Simulation summary

DFT (r2SCAN) run on CaSr2Ge2N2 in P2_1/m, (101) slab finished: surface formation energy = 0.9 J/m2
r2SCAN+D4 run on Hf2C in R-3m, (10-17) slab finished: surface formation energy = 2.2 J/m2
DFT (r2SCAN) run on Nb3BN in R-3, (0001) slab finished: surface formation energy = 2.6 J/m2
DFT (r2SCAN) run on Na8LiC3N15 in P4/mmm, (112) slab finished: surface formation energy = 0.7 J/m2
r2SCAN+rVV10 run on Pt3CuO4 in Cmmm, (021) slab finished: surface formation energy = 1.4 J/m2
DFT (r2SCAN) run on Si5C2N4 in P6_3cm, (11-22) slab (remark: may be polar) finished: surface formation energy = 3.3 J/m2
DFT (r2SCAN) run on Hg6Pr in P4/mmm, (102) slab finished: surface formation energy = 0.6 J/m2
DFT (r2SCAN) run on Ru3Sc2Si in P6_3/mmc, (0001) slab finished: surface formation energy = 2.0 J/m2
r2SCAN+rVV10 run on Al4AsP3 in Amm2, (100) slab finished: surface formation energy = 1.1 J/m2
DFT (r2SCAN) run on AlCu4Si in P3m1, (10-10) slab (remark: perhaps lowered by a distortion) finished: surface formation energy = 1.0 J/m2
r2SCAN+rVV10 run on Sn5S6 in C2/m, (100) slab finished: surface formation energy = 0.2 J/m2
r2SCAN+rVV10 run on ZrNb2SbTe6 in I4/mmm, (213) surface finished: surface formation energy = 0.8 J/m2